lacroixite (NaAl(PO4)F), negative charge carriers (e⁻) by HSE06 + spin-orbit coupling => Seebeck coefficient at 900 K (doping 1e+18 per cm³) -540 μV/K, Seebeck coefficient at 900 K (doping 1e+19 per cm³) -344 μV/K, Seebeck coefficient at 900 K (doping 1e+20 per cm³) -160 μV/K
Bi6MoO12 [R-3], electrons by HSE06 + spin-orbit coupling => Seebeck coefficient at 900 K (doping 1e+18 per cm³) -739 μV/K, Seebeck coefficient at 900 K (doping 1e+19 per cm³) -541 μV/K, Seebeck coefficient at 900 K (doping 1e+20 per cm³) -346 μV/K, Seebeck coefficient at 900 K (doping 1e+21 per cm³) -164 μV/K